amorphous InGaZnO₄ quenched at 270 K/ps, Zn atom (bonded to 4 O at 1.92 to 2.02 Å) (the higher in coupling of 2 such), defect-free, quenched sample 1
functional: r2SCAN
remark: such values missed their lab check; a learned potential made the glass
C_Q(⁶⁷Zn): 21.4 MHz
quadrupolar asymmetry parameter η_Q: 0.42